r2SCAN+rVV10 gives the reaction OH* + EtOH → OEt* + H2O (EtOH = ethanol) on amorphous TiO₂ with 4.1 OH/nm² (1.46 nm² supercell) (remark: one patch of a glass that a learned potential made) a length of the new Ti-O bond in the product of 1.76 Å.